r2SCAN gives Hf3NiRh2Ga2Al (Amm2) a cell volume per atom of 16 Å³ per atom.
r2SCAN+rVV10 predicts that Rb2Pb3I8 (C2/m) has a cell volume per atom of 48 Å³ per atom.
r2SCAN gives Hf3AuC (Pm-3m) a cell volume per atom of 17 Å³ per atom.
r2SCAN predicts that Rb2Si4O9 (P63/m) has a cell volume per atom of 13 Å³ per atom.
r2SCAN predicts that Ba4IrAg (C2/c) has a cell volume per atom of 43 Å³ per atom.
r2SCAN+U+rVV10 predicts that MgVCl4 (P2/m) has a cell volume per atom of 22 Å³ per atom.
r2SCAN predicts that NbCoIrAl (F-43m) has a cell volume per atom of 14 Å³ per atom.
r2SCAN predicts that CaNi4P2 (P4_2/mnm) has a cell volume per atom of 13 Å³ per atom.
r2SCAN predicts that VCrB (Cmcm) has a cell volume per atom of 10 Å³ per atom.
r2SCAN+U predicts that Cu2CrF6 (Pnnm) has a cell volume per atom of 13 Å³ per atom.
r2SCAN predicts that Ca4PtAg3 (Pm) has a cell volume per atom of 26 Å³ per atom.
r2SCAN predicts that BaGe3 (P6_3/mmc) has a cell volume per atom of 26 Å³ per atom.
r2SCAN predicts that Y4AsS2 (C2/m) has a cell volume per atom of 25 Å³ per atom.
r2SCAN gives Co3Pd (I4/mmm) a cell volume per atom of 12 Å³ per atom.
r2SCAN gives TbAu2Al2 (P4/nmm) a cell volume per atom of 19 Å³ per atom.
r2SCAN+rVV10 gives Ba2Mg3AgBi4 (P-4m2) a cell volume per atom of 31 Å³ per atom.